Computed values

Formula & Symmetry & System & Method & Calculated band gap [eV] \\
\hline
Cs$_6$OTe$_2$ & P$\bar{3}$m1 & - & DD-PBE0 & 3.3 \\
Sc$_2$PN & P4/mmm & at a pressure of 3 GPa & HSE06 & 0.0 \\